At the HSE06-D3(BJ)//r2SCAN+rVV10 level, the reaction Al* + 3 F* + Ga(NMe2)3(g) → Al vacancy + AlF2(NMe2)(g) + GaF(NMe2)2(g) at a top Al atom (originally bonded to 5 F) on α-AlF3(01-12) at its fivefold site (1.92 nm² cell) (remark: r2SCAN+rVV10 missed its lab check on which materials etch) shows an overall reaction energy, normalized per atom removed of 5.38 eV.

At the rev-vdW-DF2//r2SCAN+rVV10 level, the reaction Ni* + 2 Cl* + HBr(g) → Ni vacancy + NiClBr(g) + HCl(g) at a top Ni atom (originally bonded to 5 Cl) on NiCl2(10-14) (1.44 nm² cell) (remark: r2SCAN+rVV10 missed its lab check on which materials etch) shows an overall reaction energy, normalized per atom removed of 2.59 eV.

According to ωB97M-V//r2SCAN+rVV10, the reaction Hf* + 4 F* + 3 H(Me2amd)(g) → Hf vacancy + HfF(Me2amd)3(g) + 3 HF(g) (Me2amd = N,N'-dimethylacetamidinate) at a top Hf atom (originally bonded to 6 F) on HfF4(100) (1.52 nm² cell) (remark: r2SCAN+rVV10 missed its lab check on which materials etch) has an overall reaction energy, normalized per atom removed of 4.77 eV.

According to HSE06-D3(BJ)//r2SCAN+rVV10, the reaction Al* + 3 F* + 2 SiI4(g) → Al vacancy + AlFI2(g) + 2 SiFI3(g) at a top Al atom (originally bonded to 2 O and 2 F) on amorphous Al₂O₃ surface with an F coverage of 7.2 nm⁻² (1.11 nm² supercell) (remark: r2SCAN+rVV10 missed its lab check on which materials etch; one patch of a glass that a learned potential made; the surface is metastable, as it has a lower form) has an overall reaction energy, normalized per atom removed of 2.87 eV.

At the r2SCAN+rVV10 level, the reaction La* + 3 F* + 2 Hhfac(g) → La vacancy + LaF(hfac)2(g) + 2 HF(g) at a top La atom (originally bonded to 9 F) on LaF3(0001) (1.33 nm² cell) (remark: this method missed its lab check on which materials etch) shows an overall reaction energy, normalized per atom removed of 5.39 eV.

At the RPBE//r2SCAN+rVV10 level, the reaction Al* + 3 F* + TMEDA(g) → Al vacancy + AlF3(TMEDA)(g) (TMEDA = tetramethylethylenediamine) at a top Al atom (originally bonded to 4 F and 2 O) on amorphous AlOF (a-AlOF) (on a reconstructed surface, cell area 1.39 nm²) (remark: not checked against measurements; one site of one small amorphous model) shows an overall reaction energy, normalized per atom removed of 1.72 eV.

According to RPBE//r2SCAN+rVV10, the reaction Hf* + 4 F* + C2H6(g) → Hf vacancy + HfF3(C2H5)(g) + HF(g) at a top Hf atom (originally bonded to already come out onto the surface, 6.3 Å from its site, and has 6 F) on fluorinated m-HfO₂(1̄11), F areal density 18.3 × 10¹⁴ cm⁻² (on a reconstructed surface, cell area 1.31 nm²) (remark: r2SCAN+rVV10 missed its lab check on which materials etch; the surface has many rebuilt forms, and lower ones may exist; the surface is metastable, as it has a lower form) has an overall reaction energy, normalized per atom removed of 3.35 eV.

At the RPBE//r2SCAN+rVV10 level, the reaction Zn* + 2 F* + 2 CF3COOH(g) → Zn vacancy + Zn(CF3COO)2(g) + 2 HF(g) at a top Zn atom (originally bonded to 4 F and 1 O) on fluorinated wz-ZnO(101̄0), 11.9 F nm⁻² (1.34 nm² supercell) (remark: r2SCAN+rVV10 missed its lab check on which materials etch; the surface is metastable, as it has a lower form) shows an overall reaction energy, normalized per atom removed of 1.26 eV.

According to RPBE//r2SCAN+rVV10, the etch reaction HfF4(s) + CH3CN(g) → HfF4(CH3CN)(g) of bulk HfF₄ crystal [C2/c] (remark: only r2SCAN+rVV10 has a lab check's verdict) has an overall reaction energy, normalized per atom removed of -0.01 eV.